{"formula": "Mg3RhAu", "sg": "Cmcm", "xc": "r2SCAN meta-GGA", "L* (CIELAB colour)": 78, "CIELAB red-green coordinate a*": 3, "b* value": -2, "CIELAB chroma C*": 3}
{"formula": "Rb2K2PdO4", "sg": "C2/m", "xc": "HSE06 hybrid DFT", "theoretical VBM–CBM gap [eV]": 1.40}
{"formula": "LaScSe2", "sg": "R-3m", "xc": "r2SCAN meta-GGA", "Se 4p-band center vs. EF (occupied states) [eV]": -4.79}
{"formula": "CaCrO(AsO4)", "sg": "P212121", "xc": "r2SCAN+U shifted to the HSE06 gap", "long-wavelength limit of the optical refractive index n∞": 1.87, "ε∞": 3.51, "RI at 589 nm": 1.91, "long-wavelength birefringence": 0.109, "refractive-index anisotropy at 589 nm": 0.118, "Abbe number Vd": 37}
{"formula": "Rb2Pa(IO3)6", "sg": "R-3", "xc": "r2SCAN meta-GGA", "heat of formation [eV atom⁻¹]": -0.95}
{"formula": "Hf3VS8", "sg": "C2/m", "xc": "r2SCAN+rVV10", "V/N [Å³ per atom]": 21.9}
{"formula": "Cs2SiTe2S", "sg": "C2/m", "xc": "r2SCAN+rVV10", "Cs 5p PDOS per atom integrated over occupied states": 6.0, "occupied Cs 5p band center relative to the valence band maximum [eV]": -8.23, "Si 3p PDOS per atom integrated over occupied states": 2.3, "Te 5s PDOS per atom integrated over occupied states": 1.8, "occupied Te 5s band center relative to the valence band maximum [eV]": -9.83, "Te 5p PDOS per atom integrated over occupied states": 4.8}
{"formula": "Y6CoIn2", "sg": "Imm2", "xc": "r2SCAN meta-GGA", "ρλ along the worst axis [×10⁻¹⁶ Ω m²]": 110, "degree of transport spin polarisation [%]": 80}
{"formula": "V2Ru3In", "sg": "P4/mmm", "xc": "r2SCAN meta-GGA", "mean Bader charge on vanadium atoms [e]": 1.17, "mean Bader charge on ruthenium atoms [e]": -0.91, "mean Bader charge on indium atoms [e]": 0.40}
{"formula": "SnIrO4", "sg": "Cmmm", "xc": "r2SCAN meta-GGA", "second-order elastic constant C11 [GPa]": 511, "second-order elastic constant C12 [GPa]": 26.2, "second-order elastic constant C13 [GPa]": 165, "second-order elastic constant C22 [GPa]": 410, "second-order elastic constant C23 [GPa]": 167, "second-order elastic constant C33 [GPa]": 541}
{"formula": "Tl3ThNp2Te6", "sg": "C2/m", "xc": "r2SCAN+rVV10", "average atomic basin volume of thallium from Bader analysis [Å³]": 31.9, "average atomic basin volume of thorium from Bader analysis [Å³]": 24.9, "average atomic basin volume of neptunium from Bader analysis [Å³]": 24.7, "average atomic basin volume of tellurium from Bader analysis [Å³]": 42.4}
{"formula": "ZnMnF4", "sg": "P21/c", "xc": "r2SCAN+U shifted to the HSE06 gap", "long-wavelength limit of the optical refractive index n∞": 1.51, "ε∞": 2.27, "RI at 589 nm": 1.52, "long-wavelength birefringence": 0.023, "refractive-index anisotropy at 589 nm": 0.024, "Abbe number Vd": 71}
{"formula": "MgPd4Cu3", "sg": "P4/mmm", "xc": "r2SCAN meta-GGA", "shear modulus [GPa]": 54.1, "Young's modulus E [GPa]": 145, "Poisson's ratio ν": 0.34, "density [g/cm³]": 9.71, "bulk modulus [GPa]": 153, "Ranganathan–Ostoja-Starzewski anisotropy index": 2.8}
{"formula": "Sr2PdCuGa4", "sg": "Amm2", "xc": "r2SCAN meta-GGA", "EFG Vzz (Pd) [×10²¹ V/m²]": 6.16, "palladium electric field gradient (EFG) asymmetry parameter": 0.21, "abs(CQ) for Pd [MHz]": 98.2, "highest pure quadrupole resonance frequency of palladium [MHz]": 29.2, "EFG Vzz (Cu) [×10²¹ V/m²]": -2.21, "copper electric field gradient (EFG) asymmetry parameter": 0.86}
{"formula": "Na5Li3Ti2S8", "sg": "C2/c", "xc": "r2SCAN shifted to the HSE06 gap", "lowest photon energy with direct absorption coefficient α_dir ≥ 1 μm⁻¹ [eV]": 3.48, "theoretical onset energy in excess of the band gap Eg [eV]": 0.11, "lowest photon energy with direct absorption coefficient α_dir ≥ 10 μm⁻¹ [eV]": 3.68, "direct contribution to the absorption coefficient at 589 nm [per μm]": 0.00, "ideal solar cell efficiency for a 0.5 μm thick absorber with direct absorption only [%]": 1.3}
{"formula": "Nb2RhAl3", "sg": "P63/mmc", "xc": "r2SCAN meta-GGA", "Nb 4d PDOS per atom integrated over occupied states": 4.3, "Nb 4d-band center vs. EF (occupied states) [eV]": -1.72, "Rh 4d PDOS per atom integrated over occupied states": 8.4, "Rh 4d-band center vs. EF (occupied states) [eV]": -3.04, "Al 3p PDOS per atom integrated over occupied states": 2.2, "Al 3p-band center vs. EF (occupied states) [eV]": -3.47}
{"formula": "Mg3IrAl3Ge2", "sg": "P-62m", "xc": "r2SCAN meta-GGA", "σ_abs/V for a small spherical nanoparticle in water at λ = 400–700 nm [μm²/μm³]": 11, "σ_abs/V for a small spherical nanoparticle in water at λ = 700–1350 nm [μm²/μm³]": 7.4}
{"formula": "Fe10GaB3", "sg": "Fm-3m", "xc": "r2SCAN meta-GGA", "μ0M [T]": 1.82, "spin polarisation at the Fermi level [%]": -26}
{"formula": "SrHfSi2O7", "sg": "P21/c", "xc": "r2SCAN meta-GGA", "mean Bader charge on strontium atoms [e]": 1.69, "mean Bader charge on hafnium atoms [e]": 2.81, "mean Bader charge on silicon atoms [e]": 3.32, "mean Bader charge on oxygen atoms [e]": -1.59}
{"formula": "BaSrZnF6", "sg": "P-31c", "xc": "HSE06 hybrid DFT", "theoretical minimum direct band gap [eV]": 7.45, "theoretical electronic band gap Eg with SOC included [eV]": 7.43}
{"formula": "Sr4Ca4CuCo7O24", "sg": "Cm", "xc": "HSE06 hybrid DFT", "theoretical VBM–CBM gap [eV]": 0.00}
{"formula": "W3Mo", "sg": "Fm-3m", "xc": "r2SCAN meta-GGA", "free-carrier plasma frequency [eV]": 7.18, "RMS Fermi velocity [×10⁵ m/s]": 8.75, "product of resistivity and mean free path [×10⁻¹⁶ Ω m²]": 8.94}
{"formula": "Au5Ga2Sb2", "sg": "P-1", "xc": "r2SCAN meta-GGA", "N(EF) [per eV per atom]": 0.35}
{"formula": "La2ScS3", "sg": "P-3m1", "xc": "r2SCAN meta-GGA", "L* (CIELAB colour)": 71, "CIELAB red-green coordinate a*": 14, "b* value": 43, "CIELAB chroma C*": 45}